Calculated properties

We ran B2GP-PLYP-D3(BJ)//ωB97X-D3(BJ) on gaseous Si(NH2)(NMe2)2 (name: amidobis(dimethylamido)silicon) (remark: not checked against measurements) and found that its IE_v is 6.13 eV, its adiabatic ionisation energy is 4.92 eV, its vertical electron affinity is 0.03 eV, its adiabatic electron affinity Eea is 0.88 eV and its VDE of the anion is 1.62 eV.
We ran HSE06 on r2SCAN geometries on an O vacancy (charge +1; the missing O was bonded to 3 Ga; nearest metals Ga at 1.9 Å, Ga at 2.3 Å, Zn at 2.8 Å, Ga at 3.0 Å and Zn at 3.4 Å) in amorphous GaZnO_x (Ga/Zn = 1/1) (remark: not checked against measurements; a learned potential made the glass; this form is never the stable one in HSE06) and found that its RMS field spread σB of the whole In, Ga and H EPR hyperfine pattern about its center of gravity is 115.7 mT, its square root of the second central moment of the full EPR spectrum due to In, Ga and H hyperfine interactions without the nucleus contributing most is 5.2 mT and its PR_spin (fraction of cell, ≈160 atoms) is 0.022.
We ran HSE06 ΔSCF on r2SCAN+rVV10 geometries on a Si atom (bonded to 2 H and 2 I, and to N of the surface) of intact adsorbed SiH2I2 on (0001) surface of β-Si3N4 with NH2 and NH coverages of 6.0 and 6.0 nm⁻² (at a coverage of 0.67/nm²) (remark: not checked against measurements) and found that its Si 2p3/2 core-level shift relative to Si bonded to 2 H and 2 I in gas-phase SiH2I2 is -2.75 eV.
We ran DD-RSH-CAM on an In-for-Al substitution (In_Al) in wurtzite AlN (remark: a charge may not be stable) and found that its maximum stable charge state, q_max is 0.00 e and its lowest charge state that is stable is -2 e.
When the reaction Zn(PMe3)* + PMe3(g) → Zn(PMe3)2* at a top Zn atom (originally bonded to 4 Cl) on ZnCl2(100) (δ polymorph) (periodic surface cell, 1.82 nm² in area) is calculated with HSE06-D3(BJ)//r2SCAN+rVV10 (remark: not checked against measurements; a state may be metastable), the ligand-uptake reaction energy is -0.81 eV.
When cation–anion codoped Pca2₁ ZrO2 (Gd on 3.12% of cation sites, F on 1.56% of anion sites) (at zero stress, single quasirandom Zr31GdO63F supercell without domain walls, tensor axes: 1 long axis, 3 along P (P = 0 in fluorite)) is calculated with DFT-LDA (remark: not checked against measurements), the 33 component of the piezoelectric stress tensor e is -1.75 C/m², the 31 component of the piezoelectric stress tensor e is -1.18 C/m², the 32 component of the piezoelectric stress tensor e is -1.69 C/m², the 15 component of the piezoelectric stress tensor e is -0.18 C/m² and the 24 component of the piezoelectric stress tensor e is 0.77 C/m².
We ran PBEsol ΔSCF on r2SCAN+rVV10 geometries on a surface O atom (bonded to O and 3 Zr; 1.1 Å below the adsorbate-free surface's top heavy atom) beside reacted F2 (split into 2 × F (on Zr)) on hydroxylated monoclinic ZrO2 (-111) facet with 4.5 μ-OH groups per nm² (at a coverage of 0.75/nm²) (remark: its lab check passed, but had no case like this; other products may be lower; less sure, as electrons probably drifted into a level that the hole pulls down) and found that its EB(O 1s) (adsorbate-free surface E_vac = 0, calibrated to one experimental line) is 537.80 eV and its O 1s chemical shift referenced to the substrate's own O 1s line is 2.97 eV.
We ran LAK ΔSCF on r2SCAN geometries on an In atom (with a share of the trapped electrons; neighbours O at 2.08, 2.12 and 2.30 Å; nearest metal Zn at 2.50 Å; 2.98 Å from the defect) at an O vacancy holding one H (charge -1; as H on metal; the missing O was bonded to 1 In and 3 Zn; nearest metals Zn at 1.7 Å, Zn at 1.9 Å, Zn at 2.6 Å, In at 3.1 Å and Ga at 3.3 Å) in amorphous InGaZnO4 (remark: not checked against measurements; a learned potential made the glass; metals trap two of the electrons, and in HSE06 such forms are almost never as stable as charge +1; without the cell's charged background, about 0.2 eV higher per unit of positive charge) and found that its In 3d core-level binding energy shift relative to the In average in the defect-free film is -0.19 eV.
We ran HSE06 on r2SCAN geometries on a Zn atom (bonded to 4 O; 2.74 Å from the defect) at interstitial H (charge +1; as a hydroxyl; nearest metals Zn at 2.1 Å, Zn at 2.4 Å, In at 2.6 Å, In at 2.7 Å and Zn at 2.7 Å) in amorphous InZnO_x (In/Zn = 1/3) (remark: such values missed their lab check; a learned potential made the glass; includes a lasting rearrangement of the glass) and found that its ⁶⁷Zn C_Q is 25.0 MHz.
We ran r2SCAN meta-GGA on the 12 O atoms (those within 4 Å of the defect) at an O vacancy (charge +2; the missing O was bonded to 1 In, 2 Ga and 1 Zn; nearest metals In at 2.2 Å, Ga at 2.2 Å, Ga at 2.4 Å, Zn at 3.1 Å and Ga at 3.2 Å) in amorphous In-Ga-Zn oxide (In:Ga:Zn = 4:2:3) (remark: not checked against measurements; a learned potential made the glass; the structure isn't a minimum in HSE06; without the cell's charged background, about 0.2 eV higher per unit of positive charge) and found that its average defect-induced change in the initial-state O 1s binding energy of the same atoms is 0.10 eV.
We ran r2SCAN+rVV10 on a free-standing (111) slab of cubic (Fm-3m) HfO2 with 5 cation layers (at -3% biaxial strain, bare, held to its symmetry) (remark: not checked against measurements) and found that its energy of the equally strained parent crystal relative to the unstrained bulk monoclinic (P21/c) phase is 268.1 meV per cation.
When a surface Si atom (bonded to 3 Si and Ge, and to Al of the adsorbate; 1.8 Å below the adsorbate-free surface's top heavy atom) beside reacted AlMe3 (split into C2H6Al (on Ge and Si) and CH3 (on Si)) on bare Si0.5Ge0.5(100), with buckled dimers (p(2×2)) (coverage 0.82 per nm²) is calculated with r2SCAN on r2SCAN+rVV10 geometries (remark: one random arrangement of the alloy; other products may be lower), the ground-state partial charge on Si from Bader analysis is -0.47 e and the QTAIM charge of Si in the presence of the core hole, including the hole's charge is -1.44 e.
When the aqueous cleavage of the Si-O bond of Si(CH3)-O at a corner of the cage Si4O6, whose other corners bear H (a cluster model of a low-k organosilicate) by F⁻ (3 further explicit waters, etchant at 1 mol/L, associative path) is calculated with ωB97M-V/C-PCM//B3LYP-D4 (remark: this method missed its lab check), the ΔGRC relative to isolated reactants (T = 25 °C) is 43.6 kJ/mol, the Gibbs free energy of the first transition state (Si-F bond formation) relative to the separated reactants at 25 °C is 47.3 kJ/mol, the Gibbs energy of the addition intermediate at 25 °C measured from the isolated reactants is 24.9 kJ/mol, the G(TS2) − G(separated reactants) for the Si–O bond-breaking step at 25 °C is 32.4 kJ/mol and the G_rel of the product complex (25 °C, reference: infinitely separated reactants) is -32.7 kJ/mol.
We ran RPBE on a Co-for-Si substitution (Co_Si) in WSi2 (I4/mmm) and found that its m_loc(Co defect), sign relative to the total moment of the cell is 1.35 Bohr magnetons.
When Rh on Pd's site in free-standing monolayer PdS2 (pentagonal) is calculated with r2SCAN+rVV10 (remark: not checked against measurements), the formation energy when neutral (from fcc Rh and fcc Pd) is 0.52 eV.
When a Ge atom (in Cl3GeH2HfO3; bonded to 3 O, and to O of the surface) of the adsorbed product of the step Ge-O-H* + HfCl4 → Ge-O-HfCl3* + HCl (earlier: GeCl4 binds at O-H and loses Cl as HCl, then H2O replaces the grafted group's Cl with OH, releasing HCl (three times)) on α-cristobalite SiO2(101) with 4.9 single silanols per nm² (coverage 0.61 per nm²) is calculated with r2SCAN+rVV10 (remark: the product may have lower forms), the smallest bond length d(Ge–O) is 1.73 Å, the d_max(Ge–O) is 1.75 Å, the bond length between adsorbate Ge and surface O is 1.78 Å and the height along the surface normal, measured from the adsorbate-free slab's topmost heavy atom is 1.1 Å.
When gaseous SnMe3(OMe)⁻ (doublet, anion of: methoxotrimethyltin) is calculated with ωB97X-D3(BJ) (remark: the ion is at best metastable), the shortest Sn–C bond length (central atom to ligand) is 2.174 Å, the longest center-to-ligand Sn–C distance is 2.281 Å, the Sn–O separation is 2.167 Å, the smallest angle between two Sn–C bonds at the same Sn atom is 96 °, the largest angle subtended at Sn by two C atoms is 103 ° and the minimum bond angle θ(C–Sn–O) is 89 °.
When LuCuSi (P63/mmc) (DFT-r2SCAN optimised crystal structure) is calculated with PBEsol + Boltzmann transport with a constant mean free path (remark: not checked against measurements), the transverse Lorentz-force magnetoresistance Δρ/ρ (mean over three axes, B × MFP = 100 T nm) is 2.2 %, the transverse Lorentz-force magnetoresistance Δρ/ρ (mean over three axes, B × MFP = 1000 T nm) is 63 %, the longitudinal orbital magnetoresistance Δρ/ρ at Bℓ = 100 T nm, averaged over three axes is 0.48 % and the longitudinal orbital magnetoresistance Δρ/ρ at Bℓ = 1000 T nm, averaged over three axes is 9.5 %.
When electron-impact cracking of GeCl3(NSi2H6) gas to GeCl3⁺ + NSi2H6 + 2e⁻ is calculated with PBE0-D3(BJ)//ωB97X-D3(BJ) (remark: not checked against measurements), the thermochemical threshold at 0 K is 12.21 eV.
When a single interstitial Ir atom in a-Hf41Si11N48 (inserted into the largest voids, then relaxed, average over sites) is calculated with PBEsol on r2SCAN geometries (remark: the same calculation in r2SCAN missed its lab check; a learned potential made the glass; single hops understate the barrier to diffusion), the Em of the easiest single hop is 1.91 eV and the solution energy at the saddle point of the lowest-barrier hop, relative to bulk Ir is 1.26 eV.
When the decomposition of surface-bound NH2N to surface-bound NHN and hydrogen adatom on Ir(111) is calculated with harmonic transition-state theory on optB88-vdW//rev-vdW-DF2 (remark: the same calculation in rev-vdW-DF2 missed its lab check on barriers), the log10 k_fwd (s⁻¹) at 200 °C is 4.4, the log10 k_fwd (s⁻¹) at 300 °C is 6.0, the log10 k_fwd (s⁻¹) at 400 °C is 7.1 and the log10 of the reverse rate constant in s⁻¹ at 300 °C, per site at unit coverages is 4.7.
We ran r2SCAN + Boltzmann transport on Ca2MgPt2 (Immm) (remark: this method missed its lab check) and found that its ρph along the a axis at 673 K is 18.7 μΩ cm, its b-axis phonon-limited resistivity at 673 K is 19.0 μΩ cm, its c-axis phonon-limited resistivity at 673 K is 29.2 μΩ cm and its direction-averaged phonon-limited resistivity at 673 K is 21.4 μΩ cm.
We ran r2SCAN+rVV10 on rev-vdW-DF2 geometries on an ordered monolayer of the phosphonic acid C8H19O3P (R-PO(OH)2 → RPO3H* + H*, R = octyl, H* on a surface anion) on bare wurtzite ZnO(10-10) (areal density 2.39 nm⁻², 2-molecule supercell) (remark: this kind of calculation missed its lab check; such changes were mostly too negative; protons moved, so the layer isn't quite the equation's product) and found that its work function shift ΔΦ on coating (vacuum-level step, excluding band bending) is -0.03 eV.
When monolayer H-MoTe2 on a polar monolayer of α-In2Se3 (2×2 on √3×√3 cells, rotated by 30°, the polar layer strained to fit, as the polar layer's dipole switches from away from H-MoTe2 to toward it) is calculated with rev-vdW-DF2 (remark: not checked against measurements; rough, as the gap is nearly or fully closed), the energy difference per unit area (final minus initial) is 1.83 meV/Å^2 and the change in the mean electrostatic potential at H-MoTe2's atoms relative to the polar layer's is 0.773 V.